According to rev-vdW-DF2, the (0001) surface of In3Te4 (space group R-3m) has a vacuum work function of 5.19 eV. At the r2SCAN+rVV10 level, Ce3 Cu1 Si2 (space group Pnma) shows a sphericity of the Wulff shape of 0.94.